First-principles data

Cs$_2$SiH$_2$Br$_4$ [I4/mmm]
functional: DD-r²SCANH with spin-orbit coupling
excess of the least direct gap over the band gap by DD-r2SCANH: 0.06 eV

Bi$_2$FeAlO$_6$ [P2$_1$/c]
functional: r²SCAN+U
volume: 11.5 Å³ per atom

LiSbO$_3$ [C2/m]
functional: Slack's formula on r²SCAN's elastic constants
lattice thermal conductivity at 300 K by Slack's formula: 4.2 W/(m K)

Cu$_2$MgGeSe$_4$ [I$\bar{4}$]
functional: r²SCAN+rVV10
volume: 22.3 Å³ per atom